Simulation summary

Crystal, System, Theory, Remark, Result
non-crystalline HfO2 with 6.7 surface OH groups per square nanometer, "tris(methylcyclopentadienyl)yttrium adsorbed, at a gas pressure of 10 Pa, in a 1.19 nm² simulation cell", transition-state theory on HSE06-D3(BJ)//r²SCAN+rVV10, not checked against measurements; crowded by its periodic images; one patch of a glass that a learned potential made, "lg θeq for molecular adsorption at 250 °C, with no reactions considered -0.4"
bare TiN(100) surface, "reaction [CH3O3S]* + Ru(EtCp)2 → EtCp* + [CH3O3S]Ru(EtCp)* (Ru(EtCp)2 = bis(ethylcyclopentadienyl)ruthenium) at a full inhibitor layer of methanesulfonic acid (bound by MeSO3H → CH3SO3* + ½ H2; 5.6 per nm²), less one molecule per cell,, at a gas pressure of 10 Pa, in a 1.78 nm² simulation cell", transition-state theory on optB88-vdW//r²SCAN+rVV10, "not checked against measurements; a lower path may exist; from a constrained structure, not a true saddle; the final products' energy is unknown; with estimated vibrations", "lg(r_net / s⁻¹) per site, competing pathways excluded, T = 150 °C -75.2; lg(r_net / s⁻¹) per site, competing pathways excluded, T = 250 °C -61.0; lg(r_net / s⁻¹) per site, competing pathways excluded, T = 350 °C -51.4"